DFT results

Within mBJ, monoclinic PbGa2O4 in Cc is found to have a theoretical E_gap of 4.76 eV.
Within r2SCAN, rhombohedral Sr3Mn2O8 in R-3m is found to have a ρ_calc of 4.645 g/cc, an avg. NN distance rNN of 1.871 Å, a unit-cell parameter a of 5.528 Å, a lattice parameter c of 20.29 Å and a mean radius of the first coordination shell around the strontium site of 2.696 Å.
Within PBEsol, orthorhombic PdNiGe2 in Pmn21 is found to have a unit-cell parameter a of 3.514 Å, a lattice parameter b of 5.538 Å, a lattice parameter c of 5.982 Å, a ρ_calc of 8.854 g/cc and an avg. NN distance rNN of 2.406 Å.
tetragonal Ba2TiSnO6 in P4/mmm (+1.5% uniaxial strain along [100]) was studied in SevenNet-0 (machine-learned potential), where its average volume per atom equals 14.0 Å^3/atom.
Within GW (G₀W₀@PBE), trigonal In2AlP2As in P3m1 is found to have a theoretical E_gap of 0.89 eV.
hexagonal IrCu in P-6m2 was studied in SevenNet-0 (machine-learned potential), where its average volume per atom equals 13.6 Å^3/atom.
Within MACE-MPA-0 (machine-learned potential), cubic cadmium indium oxide in Fd-3m (on the lattice of ZnIn2O4) (remark: without LO-TO splitting) is found to have a highest optical phonon frequency at Γ of 650 cm-1.
tetragonal Ca3MnO4 in P4/mmm was studied in SevenNet-l3i5 (machine-learned potential) (remark: not the ground state), where its average volume per atom equals 13.5 Å^3/atom.